Simulation summary

According to BLYP, orthorhombic Hg1 Mg5 O6 (Cmmm) has a N(E) within ~0.4 eV of E<sub>F</sub> of 0.016 states/eV per atom.
At the r²SCAN level, trigonal As1 Ga2 N1 (P3m1) shows a N(E) within ~0.4 eV of E<sub>F</sub> of 0.072 states/eV per atom.
According to revTPSS, orthorhombic Fe3 Ge6 Mo3 Zr1 (Cmm2) (remark: not the ground state) has a N(E) within ~0.4 eV of E<sub>F</sub> of 0.562 states/eV per atom, a degree of spin polarisation around E<sub>F</sub> of -19.73 % and a largest single-site spin moment (m<sub>max</sub>) of 2.308 μ_B.
According to r2SCAN+D3(BJ), trigonal Re1 S4 Se4 W3 (P3m1) has a N(E) within ~0.4 eV of E<sub>F</sub> of 0.240 states/eV per atom.
At the LDA level, hexagonal Co9 Mg5 P7 (P-6) (under uniaxial strain of -2% in the [0001] direction) shows a N(E) within ~0.4 eV of E<sub>F</sub> of 0.626 states/eV per atom.
According to LDA, orthorhombic Hf3 O8 W1 (Amm2) (remark: doubtful) has a N(E) within ~0.4 eV of E<sub>F</sub> of 0.365 states/eV per atom.
According to LDA, trigonal Re1 S1 Te1 (P3m1) has a N(E) within ~0.4 eV of E<sub>F</sub> of 0.709 states/eV per atom.
At the PBEsol level, Si6CGe5 (P3m1) (at 4 GPa) shows a N(E) within ~0.4 eV of E<sub>F</sub> of 0.087 states/eV per atom.
According to r²SCAN, hexagonal C12 Zn1 (P6/mmm) (cell parameters taken from LiC<sub>12</sub>) has a N(E) within ~0.4 eV of E<sub>F</sub> of 0.153 states/eV per atom.
At the PBE level, C14 NbCo<sub>2</sub> shows a N(E) within ~0.4 eV of E<sub>F</sub> of 1.489 states/eV per atom, a degree of spin polarisation around E<sub>F</sub> of -10.94 % and a largest single-site spin moment (m<sub>max</sub>) of 1.143 μ_B.
According to LDA, orthorhombic Se8 Ta1 Ti1 W2 (Pmm2) has a N(E) within ~0.4 eV of E<sub>F</sub> of 0.523 states/eV per atom.
According to PBEsol, monoclinic Ag1 Al6 Au1 Hf4 (C2/m) ((001) biaxial strain, ε = +1%) (remark: doubtful: the average over energy may be far from the value at the Fermi level itself, and can even change the other way) has a N(E) within ~0.4 eV of E<sub>F</sub> of 0.657 states/eV per atom.
According to PBE, orthorhombic Al4 Au1 Ni1 (Cccm) (remark: doubtful: the average over energy may be far from the value at the Fermi level itself, and can even change the other way) has a N(E) within ~0.4 eV of E<sub>F</sub> of 0.390 states/eV per atom.
According to PBEsol, W2Mo2GeSi7 (P4mm) has a N(E) within ~0.4 eV of E<sub>F</sub> of 0.129 states/eV per atom.
At the PBEsol level, monoclinic Ru2 S7 Sr3 (C2/m) (1 GPa) (remark: doubtful) shows a N(E) within ~0.4 eV of E<sub>F</sub> of 0.504 states/eV per atom.
According to PBE, orthorhombic N2 V1 Zr1 (Pmmm) (under +2.25% shear between [001] and [010]) has a N(E) within ~0.4 eV of E<sub>F</sub> of 0.371 states/eV per atom, a largest single-site spin moment (m<sub>max</sub>) of 1.760 μ_B, an energy difference ΔE with respect to the unstrained lattice of 2.191 meV/atom and a shearing stress (τ) of 2.861 GPa.
According to PBE, monoclinic As1 Cu6 S8 Sb1 (Pm) has a N(E) within ~0.4 eV of E<sub>F</sub> of 0.308 states/eV per atom.
At the PBE level, tetragonal Co3 Fe4 Ni1 (P4/mmm) (ordered, space group P4/mmm, 50% unlike pairs) shows a N(E) within ~0.4 eV of E<sub>F</sub> of 0.945 states/eV per atom, a degree of spin polarisation around E<sub>F</sub> of -67.63 %, a largest single-site spin moment (m<sub>max</sub>) of 2.774 μ_B and an energy relative to the ordered Im-3m structure of 0.443 meV/atom.
According to PBE, tetragonal Er1 Gd1 O8 V2 (I-4m2) (remark: doubtful: the run may have ended in a false, metastable or unconverged electronic or spin state) has a N(E) within ~0.4 eV of E<sub>F</sub> of 0.376 states/eV per atom and a degree of spin polarisation around E<sub>F</sub> of -99.92 %.
At the PBE level, TiNb3Co8 (P-4m2) shows a N(E) within ~0.4 eV of E<sub>F</sub> of 1.467 states/eV per atom.
At the r2SCAN+rVV10 level, In3Ag5O4 (C2/m) shows a N(E) within ~0.4 eV of E<sub>F</sub> of 0.201 states/eV per atom.
At the r²SCAN level, hexagonal C6 Nb5 Ta1 (P-6) ((0001) biaxial strain, ε<sub>∥</sub> = +2%, ε<sub>⊥</sub> = 0) shows a N(E) within ~0.4 eV of E<sub>F</sub> of 0.493 states/eV per atom, an energy difference ΔE with respect to the unstrained lattice of 14.47 meV/atom and a mean in-plane stress (negative in compression) of 9.382 GPa.
At the r²SCAN level, tetragonal Al8 Co1 Ni3 (P4/mmm) shows a N(E) within ~0.4 eV of E<sub>F</sub> of 0.470 states/eV per atom.
At the PBEsol level, Ta4Nb2C3N3 (P-62m) shows a N(E) within ~0.4 eV of E<sub>F</sub> of 0.490 states/eV per atom.